{"formula": "reaction Ru(dmbd)(CO)3* + O* → Ru(dmbd)(CO)2* + CO2* on Ru(10-11)", "case": "dmbd: 2,3-dimethylbutadiene", "xc": "RPBE//rev-vdW-DF2", "remark": "only an estimate, as no saddle converged", "activation barrier from the separately adsorbed reactants [eV]": 1.55}
{"formula": "CH3CHC(O)CCHC* + O* -> CH2CHC(O)CCHC* + OH* on Mo (110)", "xc": "r2SCAN+rVV10//rev-vdW-DF2", "remark": "the same calculation in rev-vdW-DF2 missed its lab check", "activation barrier from the separately adsorbed reactants [eV]": 1.52}